First-principles data

the decomposition of adsorbed Mo((CH₃)₃CN)2Cl₂ into Mo(CH₃C(CH₂)(CH₃)N)((CH₃)₃CN)Cl₂* plus H* on molybdenum ((110) facet) preloaded with 14.3 Al per square nanometre (A = 1.75 nm²) was studied in r2SCAN+rVV10//rev-vdW-DF2 (remark: the same calculation in rev-vdW-DF2 missed its lab check on clean surfaces' barriers; the clean surface was searched harder than the layer), where its ETS(covered) − ETS(clean), both relative to the gas phase equals 3.37 eV. the reaction Al(CH3)2Cl* → Al(CH3)Cl* + CH3* on Al/Ni-terminated NiAl(110) precovered with 3.0 (EtCp) per nm² (A = 1.64 nm²) was studied in rev-vdW-DF2 (remark: this method missed its lab check on clean surfaces' barriers; it binds differently on the clean surface; the clean surface's cell may differ in width), where its ETS(covered) − ETS(clean), both relative to the gas phase equals 1.49 eV. the decomposition of N(CH₃)₂* to CH₃NCH₂* + H* over silicon-terminated NbSi₂(10-12) with preadsorbed nitrogen (5.9 atoms/nm²) (A = 1.53 nm²) was studied in RPBE//rev-vdW-DF2 (remark: the layer has a lower arrangement that the search missed; the surface itself rearranges; the barrier may be too low, as DFT didn't follow the whole path), where its ETS(covered) − ETS(clean), both relative to the gas phase equals -0.28 eV. the reaction CO2* → CO* + O* on Ir(211) precovered with 9.1 O per nm² (1.09 nm² cell) was studied in optB88-vdW//rev-vdW-DF2 (remark: the same calculation in rev-vdW-DF2 missed its lab check on clean surfaces' barriers; the layer has a lower arrangement that the search missed; the layer rearranges into a higher form than its reference, and a lower one may exist; the search may have missed a lower arrangement of the layer; it binds differently on the clean surface), where its ETS(covered) − ETS(clean), both relative to the gas phase equals 1.22 eV. Within optB88-vdW//rev-vdW-DF2, dissociation of adsorbed SiHCl₃ into SiCl₃* and H* on the Co/Si-terminated (100) surface of CoSi at an EtCp precoverage of 1.9 nm⁻² (A = 1.56 nm²) (remark: the same calculation in rev-vdW-DF2 missed its lab check on clean surfaces' barriers; it binds differently on the clean surface; the clean surface's cell may differ in width; the clean surface's value is doubtful) is found to have an ETS(covered) − ETS(clean), both relative to the gas phase of 0.85 eV. Within RPBE//rev-vdW-DF2, the splitting of surface-bound CH₃CH₂OH into surface-bound CH₂CH₂OH and one hydrogen adatom on rhodium (111) precovered with methylcyclopentadienyl at an areal density of 1.9 nm⁻² (A = 1.57 nm²) (remark: it binds differently on the clean surface; the clean surface's cell may differ in width) is found to have an ETS(covered) − ETS(clean), both relative to the gas phase of 0.40 eV. the reaction Ru(Me-amd)2(CO)2* → Ru(Me-amd)2(CO)* + CO* on Ru(0001) precovered with 5.0 CH3 per nm² (1.59 nm² cell, Me-amd: N,N'-dimethylacetamidinate) was studied in optB88-vdW//rev-vdW-DF2 (remark: the same calculation in rev-vdW-DF2 missed its lab check on clean surfaces' barriers; the clean surface was searched harder than the layer; it binds differently on the clean surface), where its ETS(covered) − ETS(clean), both relative to the gas phase equals 2.49 eV. Within r2SCAN+rVV10//rev-vdW-DF2, the reaction RuCp2* → Ru(Cp)* + (Cp)* on Al-terminated RuAl(100) precovered with 3.1 CH3CH(CH2)CH3 per nm² (1.61 nm² cell) (remark: the same calculation in rev-vdW-DF2 missed its lab check on clean surfaces' barriers; DFT didn't follow the whole path; the clean surface's value is doubtful) is found to have an ETS(covered) − ETS(clean), both relative to the gas phase of 0.73 eV. the elementary step Si₃H₈* → SiH₃SiH₂SiH₂* + H* on the F-precovered (10.1 per nm²) Si-terminated RhSi(011) surface of MnP type, axes b < a < c (A = 1.58 nm²) was studied in optB88-vdW//rev-vdW-DF2 (remark: the same calculation in rev-vdW-DF2 missed its lab check on clean surfaces' barriers; the layer has a lower arrangement that the search missed; the surface itself rearranges; counts from the reactant's rearranged layer; may include a further rebuilding of the surface; a lower path, on which other bonds change too, may exist; the barrier may be too low, as DFT didn't follow the whole path; the clean surface was searched harder than the layer; DFT didn't follow the whole path; it binds differently on the clean surface), where its ETS(covered) − ETS(clean), both relative to the gas phase equals 0.05 eV. the reaction Mo(N(CH3)2)4* → Mo(CH3NCH2)(N(CH3)2)3* + H* on Si-terminated tetragonal MoSi2(112) precovered with 19.4 Mo per nm² (A = 1.65 nm²) was studied in RPBE//rev-vdW-DF2 (remark: the clean surface was searched harder than the layer; the clean surface's value is doubtful), where its ETS(covered) − ETS(clean), both relative to the gas phase equals -2.46 eV. Within RPBE//rev-vdW-DF2, the reaction Cu(hfac)(vtms)* → Cu(CF3C(O)CC(CF3)O)(vtms)* + H* on Al-terminated θ-CuAl2(001) precovered with 15.9 Al per nm² (1.83 nm² cell, hfac: hexafluoroacetylacetonate, vtms: vinyltrimethylsilane, SiC5H12) (remark: the barrier may be far too high, as the path may not begin at the reactant's lowest pose; the clean surface was searched harder than the layer) is found to have an ETS(covered) − ETS(clean), both relative to the gas phase of 0.37 eV. the decomposition of MoOCl₄* to MoOCl₃* + Cl* over silicon-terminated Mo₃Si(110) with preadsorbed iodine (5.2 atoms/nm²) (A = 1.35 nm²) was studied in RPBE//rev-vdW-DF2 (remark: only an estimate, as no saddle converged; it binds differently on the clean surface), where its ETS(covered) − ETS(clean), both relative to the gas phase equals 1.50 eV. SiH₃CH₃* → CH₃* + SiH₃* on silicon-terminated tetragonal WSi₂(112) with 16.9 preadsorbed F/nm² (A = 1.24 nm²) was studied in optB88-vdW//rev-vdW-DF2 (remark: the same calculation in rev-vdW-DF2 missed its lab check on clean surfaces' barriers; the layer has a lower arrangement that the search missed; the barrier may be too high, as the path starts above the reactants' lowest state; the surface itself rearranges; counts from the reactant's rearranged layer; the top may be too high, as its layer is in a higher form than the reactant's; may include a further rebuilding of the surface; only an estimate, as no saddle converged; it binds differently on the clean surface), where its ETS(covered) − ETS(clean), both relative to the gas phase equals 4.35 eV. Within r2SCAN+rVV10//rev-vdW-DF2, the TiBr₄* + H* → TiBr₃* + HBr* step on Si-terminated TiSi₂(111) in the C54 structure at 17.6 nm⁻² H precoverage (A = 1.36 nm²) (remark: the same calculation in rev-vdW-DF2 missed its lab check on clean surfaces' barriers; the layer has a lower arrangement that the search missed; the barrier may be too high, as the path starts above the reactants' lowest state; the surface itself rearranges; the layer rearranges into a higher form than its reference, and a lower one may exist; the search may have missed a lower arrangement of the layer; may include a further rebuilding of the surface; the path's real top is probably higher; only an estimate, as no saddle converged; it binds differently on the clean surface) is found to have an ETS(covered) − ETS(clean), both relative to the gas phase of 1.63 eV. Within r2SCAN+rVV10//rev-vdW-DF2, the reaction NiCp2* → Ni(Cp)* + (Cp)* on Ni/Si-terminated NiSi(111) precovered with 5.2 Cl per nm² (A = 1.54 nm²) (remark: the same calculation in rev-vdW-DF2 missed its lab check on clean surfaces' barriers; the layer rearranges into a higher form than its reference, and a lower one may exist; the search may have missed a lower arrangement of the layer; DFT didn't follow the whole path; the clean surface's value is doubtful) is found to have an ETS(covered) − ETS(clean), both relative to the gas phase of 0.86 eV. the splitting of SiH₃N(CH₃)₂* into N(CH₃)₂* and SiH₃* on the silicon-terminated (111) face of NiSi₂ already carrying 8.7 adsorbed chlorine atoms per square nanometer (A = 1.15 nm²) was studied in rev-vdW-DF2 (remark: this method missed its lab check on clean surfaces' barriers; the surface itself rearranges; it binds differently on the clean surface; the clean surface's value is doubtful), where its ETS(covered) − ETS(clean), both relative to the gas phase equals 3.18 eV.